Computed values

Formula, Symmetry, Case, Theory, Remark, Result
CsRbKCdF5, No. 44, -, SOGGA, doubtful, direction-averaged hole mass mh (harmonic mean) 1.949 m₀
SnPt3S8, No. 10, "nanosheet, 3 layers", r²SCAN, -, ionization potential (IP) 6.31 eV
La4YGa5(101) surface, No. 123, 14.4 Å film, HSE12s, -, electronic density of states near the Fermi level (within about 0.2 eV) 0.565 states/eV per atom
Mg2LaPd2(100) surface, No. 139, 8.2 Å film, optB88-vdW, -, work function 3.63 eV